First-principles data

PET-OMat-S (machine-learned potential) run on CoAgAl2 [P-3m1] finished: isotropic shear modulus μ (Hill approximation) = 53.83 GPa, E_Hill = 137.5 GPa, elastic tensor component C11 = 164.3 GPa, elastic tensor component C12 = 70.49 GPa, elastic tensor component C13 = 64.18 GPa, elastic tensor component C33 = 203.3 GPa
MACE-MPA-0 (machine-learned potential) run on MgZn₂P₂ [P3̄m1] finished: isotropic shear modulus μ (Hill approximation) = 29.84 GPa, E_Hill = 79.23 GPa, elastic tensor component C11 = 135.6 GPa, elastic tensor component C12 = 65.80 GPa, elastic tensor component C13 = 45.62 GPa, elastic tensor component C33 = 111.7 GPa
MACE-MPA-0 (machine-learned potential) run on Ni₇PdCu₄Sn₄ [Pmmm] finished: isotropic shear modulus μ (Hill approximation) = 58.51 GPa, E_Hill = 154.4 GPa, frequency of the highest optical mode at Γ in the computed cell = 214.3 cm^-1, formation energy referenced to the Pmmm phases of Pd₂CuSn and Ni₂CuSn = 11.08 meV per atom, polycrystalline Poisson's ratio ν (Hill average) = 0.319, longitudinal acoustic velocity (polycrystalline average) = 4.822 km/s
PET-OMAD-S (machine-learned potential) run on HfZr₄Al [Amm2] finished: isotropic shear modulus μ (Hill approximation) = 47.37 GPa, E_Hill = 122.2 GPa, frequency of the highest optical mode at Γ in the computed cell = 258.9 cm^-1, formation energy referenced to the P6̄2m phases of Hf₅Al and Zr₅Al = -2.860 meV per atom, polycrystalline Poisson's ratio ν (Hill average) = 0.290, longitudinal acoustic velocity (polycrystalline average) = 4.627 km/s
PET-OMAD-S (machine-learned potential) run on YScAg4 [P4/mmm] finished: isotropic shear modulus μ (Hill approximation) = 35.93 GPa, E_Hill = 95.19 GPa, elastic tensor component C11 = 109.4 GPa, elastic tensor component C12 = 88.11 GPa, elastic tensor component C13 = 66.99 GPa, elastic tensor component C33 = 153.0 GPa
HSE06 run on ordered Mg₀.₇₅Hg₀.₂₅Te₀.₇₅Se₀.₂₅ [R3m] finished: isotropic shear modulus μ (Hill approximation) = 14.59 GPa, E_Hill = 38.94 GPa, formation energy referenced to the P4̄3m phases of Mg₃HgTe₄ and Mg₃HgSe₄ = 10.10 meV per atom, polycrystalline Poisson's ratio ν (Hill average) = 0.335, longitudinal acoustic velocity (polycrystalline average) = 3.518 km/s, transverse wave speed cT in a polycrystalline solid = 1.754 km/s
PET-OMAD-S (machine-learned potential) run on Pd₃Au₅ [Cmmm] finished: isotropic shear modulus μ (Hill approximation) = 37.73 GPa, E_Hill = 105.6 GPa, frequency of the highest optical mode at Γ in the computed cell = 185.5 cm^-1, polycrystalline Poisson's ratio ν (Hill average) = 0.399, longitudinal acoustic velocity (polycrystalline average) = 3.644 km/s, transverse wave speed cT in a polycrystalline solid = 1.492 km/s
PET-OMAD-S+D3(BJ) (machine-learned potential) run on In₂Ga₄Te₅Se [Cm] finished: isotropic shear modulus μ (Hill approximation) = 18.94 GPa, E_Hill = 47.36 GPa, polycrystalline Poisson's ratio ν (Hill average) = 0.250
PET-OMat-S (machine-learned potential) run on Mn₈Fe₃NiAs₄ [P4̄3m] finished: isotropic shear modulus μ (Hill approximation) = 53.78 GPa, E_Hill = 145.8 GPa, frequency of the highest optical mode at Γ in the computed cell = 281.0 cm^-1, formation energy referenced to the F4̄3m phases of Mn₂FeAs and Mn₂NiAs = -1.100 meV per atom, polycrystalline Poisson's ratio ν (Hill average) = 0.355, longitudinal acoustic velocity (polycrystalline average) = 5.332 km/s
Stillinger-Weber (force field) run on CdZn3STe3 [Amm2] finished: isotropic shear modulus μ (Hill approximation) = 24.90 GPa, E_Hill = 65.47 GPa, frequency of the highest optical mode at Γ in the computed cell = 408.6 cm^-1, polycrystalline Poisson's ratio ν (Hill average) = 0.315, longitudinal acoustic velocity (polycrystalline average) = 4.100 km/s, transverse wave speed cT in a polycrystalline solid = 2.131 km/s
HSE06 run on Ga₂SiSe [I4̄2d] finished: isotropic shear modulus μ (Hill approximation) = 37.87 GPa, E_Hill = 94.33 GPa, elastic tensor component C11 = 94.04 GPa, elastic tensor component C12 = 45.51 GPa, elastic tensor component C13 = 43.46 GPa, elastic tensor component C33 = 103.5 GPa
r2SCAN run on FrRbK₂BrCl₃ [Pm] finished: isotropic shear modulus μ (Hill approximation) = 7.86 GPa, E_Hill = 20.29 GPa, formation energy referenced to the P2/m phases of FrRbK₂Cl₄ and FrRbK₂Br₄ = 1.465 meV per atom, polycrystalline Poisson's ratio ν (Hill average) = 0.290, longitudinal acoustic velocity (polycrystalline average) = 2.879 km/s, transverse wave speed cT in a polycrystalline solid = 1.566 km/s
EAM (force field) run on Ta₃W₂Mo₃ [Immm] finished: isotropic shear modulus μ (Hill approximation) = 102.7 GPa, E_Hill = 269.1 GPa, polycrystalline Poisson's ratio ν (Hill average) = 0.310, longitudinal acoustic velocity (polycrystalline average) = 4.978 km/s, transverse wave speed cT in a polycrystalline solid = 2.610 km/s, Debye temperature from elastic constants = 341.4 K
HSE06 run on KLi2AgI4 [Aem2] finished: isotropic shear modulus μ (Hill approximation) = 2.72 GPa, E_Hill = 7.65 GPa, frequency of the highest optical mode at Γ in the computed cell = 294.7 cm^-1, polycrystalline Poisson's ratio ν (Hill average) = 0.406, longitudinal acoustic velocity (polycrystalline average) = 2.201 km/s, transverse wave speed cT in a polycrystalline solid = 0.876 km/s
PBEsol run on Li₃Al₂GaS₆ [Cm] finished: isotropic shear modulus μ (Hill approximation) = 15.21 GPa, E_Hill = 42.25 GPa, frequency of the highest optical mode at Γ in the computed cell = 480.7 cm^-1, formation energy referenced to the R3m phases of LiAlS₂ and LiGaS₂ = 0.655 meV per atom, polycrystalline Poisson's ratio ν (Hill average) = 0.388, longitudinal acoustic velocity (polycrystalline average) = 5.581 km/s
PET-OMAD-S (machine-learned potential) run on Mg₂PdAu₈ [C2/m] finished: isotropic shear modulus μ (Hill approximation) = 38.70 GPa, E_Hill = 106.4 GPa, polycrystalline Poisson's ratio ν (Hill average) = 0.375, longitudinal acoustic velocity (polycrystalline average) = 3.507 km/s, transverse wave speed cT in a polycrystalline solid = 1.568 km/s, Debye temperature from elastic constants = 206.5 K
PET-OMat-S (machine-learned potential) run on RhCo [P3̄m1] finished: isotropic shear modulus μ (Hill approximation) = 115.6 GPa, E_Hill = 294.2 GPa, elastic tensor component C11 = 405.4 GPa, elastic tensor component C12 = 137.5 GPa, elastic tensor component C13 = 111.7 GPa, elastic tensor component C33 = 403.0 GPa
MACE-MPA-0 (machine-learned potential) run on Ta₂AgPd₃Cu₂ [I4/mmm] finished: isotropic shear modulus μ (Hill approximation) = 52.09 GPa, E_Hill = 140.1 GPa, frequency of the highest optical mode at Γ in the computed cell = 201.9 cm^-1, formation energy referenced to the P4/mmm phases of TaAg₂Cu and TaPd₂Cu = 5.404 meV per atom, polycrystalline Poisson's ratio ν (Hill average) = 0.344, longitudinal acoustic velocity (polycrystalline average) = 4.217 km/s
SevenNet-l3i5 (machine-learned potential) run on Ir₂Ni₁₀Cu₃Au [Pmmm] finished: isotropic shear modulus μ (Hill approximation) = 67.83 GPa, E_Hill = 182.6 GPa, frequency of the highest optical mode at Γ in the computed cell = 265.6 cm^-1, formation energy referenced to the Immm phases of IrNi₅Cu₂ and IrNi₅Au₂ = 6.597 meV per atom, polycrystalline Poisson's ratio ν (Hill average) = 0.346, longitudinal acoustic velocity (polycrystalline average) = 4.938 km/s
EAM (force field) run on TaTiWMo₅ [P4₂/mmc] finished: isotropic shear modulus μ (Hill approximation) = 107.5 GPa, E_Hill = 281.4 GPa, elastic tensor component C11 = 382.9 GPa, elastic tensor component C12 = 176.0 GPa, elastic tensor component C13 = 176.8 GPa, elastic tensor component C33 = 378.6 GPa
SevenNet-0+D3(BJ) (machine-learned potential) run on ordered ZrSe₀.₅S₀.₅ [Pc] finished: isotropic shear modulus μ (Hill approximation) = 48.88 GPa, E_Hill = 131.6 GPa, frequency of the highest optical mode at Γ in the computed cell = 299.1 cm^-1, formation energy referenced to the I41md phases of ZrS and ZrSe = 11.96 meV per atom, polycrystalline Poisson's ratio ν (Hill average) = 0.346, longitudinal acoustic velocity (polycrystalline average) = 5.632 km/s
PET-OMat-S (machine-learned potential) run on Ba₂SiTe₄ [Ama2] finished: isotropic shear modulus μ (Hill approximation) = 8.78 GPa, E_Hill = 22.87 GPa, frequency of the highest optical mode at Γ in the computed cell = 338.3 cm^-1, polycrystalline Poisson's ratio ν (Hill average) = 0.303, longitudinal acoustic velocity (polycrystalline average) = 2.546 km/s, transverse wave speed cT in a polycrystalline solid = 1.354 km/s
PET-MAD-S 1.6 (machine-learned potential) run on scheelite-type yttrium arsenate finished: isotropic shear modulus μ (Hill approximation) = 77.67 GPa, E_Hill = 199.5 GPa, elastic tensor component C11 = 273.4 GPa, elastic tensor component C12 = 127.0 GPa, elastic tensor component C13 = 94.06 GPa, elastic tensor component C33 = 223.9 GPa
MACE-MPA-0 (machine-learned potential) run on Ni₇Cu₂ [P6̄2m] finished: isotropic shear modulus μ (Hill approximation) = 64.36 GPa, E_Hill = 172.1 GPa, elastic tensor component C11 = 292.7 GPa, elastic tensor component C12 = 140.3 GPa, elastic tensor component C13 = 95.23 GPa, elastic tensor component C33 = 333.6 GPa
PET-OMat-S (machine-learned potential) run on ordered Pb₂Zn₀.₅Cd₀.₅SnTe₄ [I4/mmm] finished: isotropic shear modulus μ (Hill approximation) = 17.21 GPa, E_Hill = 43.76 GPa, frequency of the highest optical mode at Γ in the computed cell = 151.7 cm^-1, polycrystalline Poisson's ratio ν (Hill average) = 0.271, longitudinal acoustic velocity (polycrystalline average) = 2.783 km/s, transverse wave speed cT in a polycrystalline solid = 1.559 km/s
SevenNet-l3i5 (machine-learned potential) run on CaPt₃Si [I4mm] finished: isotropic shear modulus μ (Hill approximation) = 38.08 GPa, E_Hill = 104.5 GPa, elastic tensor component C11 = 168.0 GPa, elastic tensor component C12 = 125.6 GPa, elastic tensor component C13 = 109.4 GPa, elastic tensor component C33 = 198.3 GPa
PET-OMAD-S (machine-learned potential) run on YSc₂Hf₃CN₅ [Cm] finished: isotropic shear modulus μ (Hill approximation) = 161.7 GPa, E_Hill = 389.4 GPa, frequency of the highest optical mode at Γ in the computed cell = 654.7 cm^-1, formation energy referenced to the C2/m phases of YSc₂Hf₃N₆ and YSc₂Hf₃C₆ = -55.72 meV per atom, polycrystalline Poisson's ratio ν (Hill average) = 0.204, longitudinal acoustic velocity (polycrystalline average) = 6.858 km/s
EAM (force field) run on Co₄PdNi₃ [C2/m] finished: isotropic shear modulus μ (Hill approximation) = 62.09 GPa, E_Hill = 166.3 GPa, polycrystalline Poisson's ratio ν (Hill average) = 0.339, longitudinal acoustic velocity (polycrystalline average) = 5.253 km/s, transverse wave speed cT in a polycrystalline solid = 2.590 km/s, Debye temperature from elastic constants = 382.2 K
MACE-MPA-0 (machine-learned potential) run on TiIrPt [P6₃/mmc] finished: isotropic shear modulus μ (Hill approximation) = 77.39 GPa, E_Hill = 210.6 GPa, elastic tensor component C11 = 355.4 GPa, elastic tensor component C12 = 252.0 GPa, elastic tensor component C13 = 133.5 GPa, elastic tensor component C33 = 520.7 GPa
MACE-MPA-0 (machine-learned potential) run on PdNi₄In [F4̄3m] finished: isotropic shear modulus μ (Hill approximation) = 56.49 GPa, E_Hill = 151.4 GPa, elastic tensor component C11 = 220.4 GPa, elastic tensor component C12 = 126.2 GPa, elastic tensor component C44 = 63.77 GPa, polycrystalline Poisson's ratio ν (Hill average) = 0.340
PBEsol run on Rb₃K₂CuAsP [R3m] finished: isotropic shear modulus μ (Hill approximation) = 9.00 GPa, E_Hill = 23.35 GPa, frequency of the highest optical mode at Γ in the computed cell = 331.9 cm^-1, formation energy referenced to the R3̄m phases of Rb₃K₂CuP₂ and Rb₃K₂CuAs₂ = -0.082 meV per atom, polycrystalline Poisson's ratio ν (Hill average) = 0.297, longitudinal acoustic velocity (polycrystalline average) = 3.035 km/s
PET-OMat-S (machine-learned potential) run on Ca6SeTe2S3 [C2] finished: isotropic shear modulus μ (Hill approximation) = 30.51 GPa, E_Hill = 75.18 GPa, frequency of the highest optical mode at Γ in the computed cell = 252.7 cm^-1, formation energy referenced to the C2/m phases of Ca₆SeTe₅ and Ca₆SeS₅ = 43.41 meV per atom, polycrystalline Poisson's ratio ν (Hill average) = 0.232, longitudinal acoustic velocity (polycrystalline average) = 5.044 km/s